Lithium replacing cadmium in zinc-blende CdS (with the pure elements as reservoirs) was studied in rev-vdW-DF2 with HSE06 band edges (remark: not checked against measurements), where its formation energy with Fermi level in mid gap equals -0.34 eV and its most stable charge with Fermi level in mid gap equals -1 e. Within r2SCAN+rVV10 with HSE06 band edges, Ni on Mo's site in 2H-MoS2 (P63/mmc) (with the pure elements as reservoirs) (remark: a lower state may be missing; not checked against measurements) is found to have a formation energy with Fermi level in mid gap of 4.58 eV and a most stable charge with Fermi level in mid gap of -1 e. Within HSE06, the copper interstitial in 2H-WSe2 (with the pure elements as reservoirs) (remark: a lower state may be missing; not checked against measurements) is found to have a formation energy with Fermi level in mid gap of 1.41 eV, a most stable charge with Fermi level in mid gap of 1 e and a formation energy with Fermi level at valence band top (charge +1) of 0.65 eV. Yttrium replacing gallium in CuAu-ordered GaAlAs2 (an ordered alloy, with the pure elements as reservoirs) was studied in rev-vdW-DF2 with HSE06 band edges (remark: not checked against measurements), where its formation energy with Fermi level in mid gap equals -0.28 eV and its most stable charge with Fermi level in mid gap equals 0.00 e. Nitrogen replacing arsenic in indium aluminum arsenide In3AlAs4 (P-43m) (an ordered alloy, with the pure elements as reservoirs) was studied in rev-vdW-DF2 with HSE06 band edges (remark: not checked against measurements), where its formation energy with Fermi level in mid gap equals 0.64 eV and its most stable charge with Fermi level in mid gap equals 0.00 e. Tin replacing boron in BN (F-43m) (with the pure elements as reservoirs) was studied in rev-vdW-DF2 with HSE06 band edges (remark: not converged with the cell's size; not checked against measurements), where its formation energy with Fermi level in mid gap equals 10.95 eV and its most stable charge with Fermi level in mid gap equals 1 e. The silver interstitial in monoclinic HfO2 (P21/c) (with the pure elements as reservoirs) was studied in HSE06 (remark: a lower state may be missing; not checked against measurements), where its formation energy with Fermi level in mid gap equals 4.62 eV, its most stable charge with Fermi level in mid gap equals 1 e, its formation energy with Fermi level at valence band top (charge +3) equals -0.75 eV, its formation energy with Fermi level at valence band top (charge +2) equals 0.24 eV, its formation energy with Fermi level at valence band top (charge +1) equals 1.78 eV and its formation energy with Fermi level at valence band top (charge -1) equals 11.37 eV. Carbon replacing antimony in zinc-blende InSb (F-43m) (with the pure elements as reservoirs) was studied in rev-vdW-DF2 with HSE06 band edges (remark: an unsure finite-size correction; not checked against measurements), where its formation energy with Fermi level in mid gap equals 2.86 eV and its most stable charge with Fermi level in mid gap equals -1 e. Tin replacing silicon in α-Si3N4 (on the 6c site with 4 N neighbours at a mean 1.74 Å, with the pure elements as reservoirs) was studied in HSE06 (remark: not checked against measurements), where its formation energy with Fermi level in mid gap equals 4.36 eV, its most stable charge with Fermi level in mid gap equals 0.00 e, its formation energy with Fermi level at valence band top (charge 0) equals 4.36 eV and its formation energy with Fermi level at valence band top (charge -2) equals 13.36 eV. Within r2SCAN with HSE06 band edges, the magnesium interstitial in hafnium zirconium oxide HfZrO4 (P-1) (an ordered alloy, with the pure elements as reservoirs) (remark: a lower state may be missing; not checked against measurements) is found to have a formation energy with Fermi level in mid gap of -0.66 eV and a most stable charge with Fermi level in mid gap of 2 e. Within r2SCAN with HSE06 band edges, B on O's site in cubic Sc2O3 (Ia-3) (with the pure elements as reservoirs) (remark: not checked against measurements) is found to have a formation energy with Fermi level in mid gap of 6.01 eV and a most stable charge with Fermi level in mid gap of 3 e. Within rev-vdW-DF2 with HSE06 band edges, interstitial Li in alpha-quartz GeO2 (P3121) (with the pure elements as reservoirs) (remark: a lower state may be missing; not checked against measurements) is found to have a formation energy with Fermi level in mid gap of -3.33 eV and a most stable charge with Fermi level in mid gap of 1 e. Germanium replacing aluminum in Al7BN8 (Cm) (an ordered alloy, on the 4b site with 4 N neighbours at a mean 1.88 Å, with the pure elements as reservoirs) was studied in r2SCAN with HSE06 band edges (remark: a lower state may be missing; not checked against measurements), where its formation energy with Fermi level in mid gap equals 2.78 eV and its most stable charge with Fermi level in mid gap equals 1 e. The manganese interstitial in zinc-blende InP (with the pure elements as reservoirs) was studied in r2SCAN+rVV10 with HSE06 band edges (remark: a lower state may be missing; not checked against measurements), where its formation energy with Fermi level in mid gap equals 0.55 eV and its most stable charge with Fermi level in mid gap equals 2 e. Within rev-vdW-DF2 with HSE06 band edges, ruthenium replacing tin in alpha-SnO (with the pure elements as reservoirs) (remark: an unsure finite-size correction; not checked against measurements) is found to have a formation energy with Fermi level in mid gap of 3.56 eV and a most stable charge with Fermi level in mid gap of 0.00 e. Within r2SCAN with HSE06 band edges, germanium replacing silicon in 3C-SiC (F-43m) (with the pure elements as reservoirs) (remark: not checked against measurements) is found to have a formation energy with Fermi level in mid gap of 1.40 eV and a most stable charge with Fermi level in mid gap of 0.00 e. Molybdenum replacing titanium in cubic perovskite SrTiO3 (with the pure elements as reservoirs) was studied in HSE06 (remark: a hybrid suits this metal reservoir poorly; not checked against measurements), where its formation energy with Fermi level in mid gap equals 2.30 eV, its most stable charge with Fermi level in mid gap equals 2 e, its formation energy with Fermi level at valence band top (charge +2) equals -1.03 eV, its formation energy with Fermi level at valence band top (charge +1) equals 1.46 eV, its formation energy with Fermi level at valence band top (charge 0) equals 4.18 eV and its formation energy with Fermi level at valence band top (charge -1) equals 7.05 eV. Within rev-vdW-DF2 with HSE06 band edges, calcium replacing indium in zinc-blende InAs (with the pure elements as reservoirs) (remark: not checked against measurements) is found to have a formation energy with Fermi level in mid gap of -0.15 eV and a most stable charge with Fermi level in mid gap of -1 e. Lead replacing germanium in rhombohedral GeTe (with the pure elements as reservoirs) was studied in HSE06 (remark: not checked against measurements), where its formation energy with Fermi level in mid gap equals -0.45 eV, its most stable charge with Fermi level in mid gap equals 0.00 e and its formation energy with Fermi level at valence band top (charge 0) equals -0.45 eV. Within r2SCAN with HSE06 band edges, barium replacing germanium in GeSi3 (P-4m2) (an ordered alloy, with the pure elements as reservoirs) (remark: not converged with the cell's size; not checked against measurements) is found to have a formation energy with Fermi level in mid gap of 3.36 eV and a most stable charge with Fermi level in mid gap of 0.00 e. Interstitial Ru in ScAl7N8 (Cm) (an ordered alloy, with the pure elements as reservoirs) was studied in HSE06 (remark: a lower state may be missing; a hybrid suits this metal reservoir poorly; not checked against measurements), where its formation energy with Fermi level in mid gap equals 5.54 eV, its most stable charge with Fermi level in mid gap equals 2 e, its formation energy with Fermi level at valence band top (charge +3) equals -0.81 eV, its formation energy with Fermi level at valence band top (charge +2) equals 0.17 eV, its formation energy with Fermi level at valence band top (charge +1) equals 3.43 eV and its formation energy with Fermi level at valence band top (charge 0) equals 7.01 eV. Calcium replacing copper in cuprite (Cu2O) (with the pure elements as reservoirs) was studied in r2SCAN with HSE06 band edges (remark: not converged with the cell's size; not checked against measurements), where its formation energy with Fermi level in mid gap equals -3.01 eV and its most stable charge with Fermi level in mid gap equals 1 e. Magnesium replacing indium in w-InN (with the pure elements as reservoirs) was studied in r2SCAN with HSE06 band edges (remark: an unsure finite-size correction; not checked against measurements), where its formation energy with Fermi level in mid gap equals 0.21 eV and its most stable charge with Fermi level in mid gap equals -1 e. Nitrogen replacing oxygen in quartz (SiO2) (P3221) (with the pure elements as reservoirs) was studied in HSE06 (remark: not checked against measurements), where its formation energy with Fermi level in mid gap equals 5.21 eV, its most stable charge with Fermi level in mid gap equals -1 e, its formation energy with Fermi level at valence band top (charge +1) equals 4.06 eV, its formation energy with Fermi level at valence band top (charge 0) equals 5.39 eV and its formation energy with Fermi level at valence band top (charge -1) equals 9.12 eV.